We ran r²SCAN on Ba2CuO3 in Immm, #71 (uniaxial [010] strain of +2.4%, laterally clamped) and found that its calculated E_g is 0.0 eV. We ran PBEsol+DMFT on isoferroplatinum (FePt3) (at a pressure of 2.5 GPa) (remark: not the ground state) and found that its calculated E_g is 0.0 eV. We ran r²SCAN+rVV10 on CO2 in R-3c, #167 (at a pressure of 2 GPa) and found that its average electron effective mass is 0.72 m_0. When Bi2ScS4Cl in C2/m, #12 is calculated with vdW-DF3-opt1, the average electron effective mass is 0.24 m_0. When Ba2LuScAu2Te6 in C2/m is calculated with GGA-PBEsol, the cell length a is 14.65 angstrom, the lattice parameter b is 4.354 angstrom, the lattice constant c is 11.11 angstrom, the crystallographic density D_x is 7.751 g/cm3, the mean nearest-neighbor separation is 2.897 angstrom and the conventional-cell β is 90.80 degrees. When TiPtRu2Si4 in Pm, #6 is calculated with GGA-PBEsol, the cell volume per atom is 14 A^3/atom. When AgMn2GaTe4 in I-42m, #121 is calculated with MACE-MPA-0 (machine-learned potential) (remark: not the ground state; without LO-TO splitting), the highest Γ-point phonon frequency is 179 cm^-1. When InSeBr in P63mc, #186 is calculated with r²SCAN+D4, the hole effective mass (harmonic mean over directions) is 0.582 m_0.